DFT results

| compound | symmetry | system | functional | ΔEf [eV] |
|---|---|---|---|---|
| rhombohedral ZnCdMg2O4 | R-3m | neutral Mg antisite on the Cd site (Mg_Cd), 32-atom supercell, referenced to the pure elements | PBEsol | -3.30 |